Computed values

compound; space group; case; theory; remark; result
tetragonal CuGaBr₄; I-4; Sn_Ga center, 20% Sn substitution; r2SCAN; -; "total magnetic moment per cell 1 μ_B; maximum local spin moment 0.152 μ_B"
stannite-type CZTSe; -; Hf_Cu center, sublattice concentration 1/8; r2SCAN+rVV10; doubtful; total magnetic moment per cell 0.996 μ_B
orthorhombic nickel sulfate; Cmcm; Oᵢ× center, 48 atoms per supercell; LDA; not the ground state; "total magnetic moment per cell 16 μ_B; maximum local spin moment 1.606 μ_B"
orthorhombic Rb₂Li₄SbBi; Pmm2; Li_Sb× center, 32 atoms per supercell; WC; doubtful: the moment doesn't fit the electron count, so bands are partly filled on this k-mesh; "total magnetic moment per cell 1.752 μ_B; maximum local spin moment 0.326 μ_B"
Mn2CoAl; F-43m; Cd substituting for Mn (next to 4 Co and 4 Mn), 1 in 16; LDA; doubtful; "total magnetic moment per cell 27.07 μ_B; maximum local spin moment 2.684 μ_B"
ilmenite-type MgGeO3; R-3; Ru substituting for Ge, 1 in 8; rSCAN; -; "total magnetic moment per cell 2 μ_B; maximum local spin moment 1.566 μ_B"
monoclinic Cd₃Zn₅Te₈; Cm; Sb_Te center (site 6 of 8), sublattice concentration 1/24; r2SCAN+D4; doubtful: the moment doesn't fit the electron count, so bands are partly filled on this k-mesh; "total magnetic moment per cell 0.556 μ_B; maximum local spin moment 0.111 μ_B"
monoclinic MgZn₇O₈; C2; V_Zn× center (site 2 of 4), 32 atoms per supercell; r2SCAN; -; "total magnetic moment per cell 2 μ_B; maximum local spin moment 0.354 μ_B"
cubic perovskite potassium nickel trifluoride; -; Sr_K center, sublattice concentration 1/6; LDA; doubtful; "total magnetic moment per cell 0.001 μ_B; maximum local spin moment 1.367 μ_B"
rhombohedral NaAlPb₂O₆; R3; V_Pb× center (site 1 of 2), 40 atoms per supercell; PBEsol+SOC; -; "total magnetic moment per cell 4 μ_B; maximum local spin moment 0.567 μ_B; maximum on-site orbital magnetic moment (absolute value) 0.005 μ_B"
thortveitite-type scandium disilicate; -; Te_Sc center, sublattice concentration 1/8; PBEsol; -; "total magnetic moment per cell 1 μ_B; maximum local spin moment 0.292 μ_B"
CsBe2I5; C2; S substituting for I (site 1 of 3), 1 in 20; PBEsol; -; "total magnetic moment per cell 1 μ_B; maximum local spin moment 0.294 μ_B"
trigonal Li₂CrO₂F; P-3m1; Co_Li center, sublattice concentration 1/8; PBEsol; not the ground state; "total magnetic moment per cell 14 μ_B; maximum local spin moment 2.505 μ_B"
rhombohedral RbPt₂S₃; R-3m; Co_Pt center (6-fold site), sublattice concentration 1/8; r2SCAN; -; "total magnetic moment per cell 0.998 μ_B; maximum local spin moment 0.924 μ_B"
hexagonal W₃Se₂Te₄; P-6m2; I_Se center, sublattice concentration 1/8; r2SCAN+rVV10; doubtful; "total magnetic moment per cell 0.125 μ_B; maximum local spin moment 0.039 μ_B"
monoclinic Na₂CdSnO₄; P2/m; V_Na× center (site 1 of 2), 32 atoms per supercell; PBEsol; -; "total magnetic moment per cell 1 μ_B; maximum local spin moment 0.109 μ_B"